First-principles data

- monoclinic LaY₃Ni₄O₁₀ [Pm]: PET-MAD-S 1.6 (machine-learned potential) compression modulus 154 GPa
- RuRhNi3 [Cm]: PET-OMat-S (machine-learned potential) compression modulus 224 GPa
- monoclinic lutetium orthotantalate [C2/m]: GGA-PBEsol compression modulus 164 GPa
- monoclinic BaAl₄O₇ [C2/c]: MACE-MPA-0 (machine-learned potential) compression modulus 95 GPa